Simulation summary

| Formula | Symmetry | Method | Remark | Formation energy per atom [eV atom⁻¹] |
|---|---|---|---|---|
| Ti4N2O5 | I4cm | r²SCAN | - | -2.71 |
| Pb2AlNbO6 | Fm-3m | optB88-vdW | - | -2.57 |
| Sr2Ag2SeTeF2 | Cm | r2SCAN+D3(BJ)-ATM+SOC | doubtful: it includes the strain energy of another functional's geometry | -2.22 |
| HgCuAgGeS4 | Ama2 | N12 | doubtful: it includes the strain energy of another functional's geometry | -0.11 |
| CuCo4Ni3 | C2/m | GGA-PBEsol | - | 0.05 |
| AlZnAg2Te4 | Aem2 | PET-OMat-S (machine-learned potential) | - | -0.28 |
| TiRuAs2O8 | Amm2 | SevenNet-0 (machine-learned potential) | - | -1.36 |
| Al2Fe3Ti | P4/mmm | BLYP | doubtful: it includes the strain energy of another functional's geometry | -0.37 |